DFT results

compound; symmetry; theory; remark; energy of mixing from RbCdSbCl6 and RbCdSbBr6 in the P312 structure [meV/atom]
monoclinic RbCdSbBr2Cl4; C2, No. 5; HSE06; doubtful: it includes the strain energy of another functional's geometry; 0.014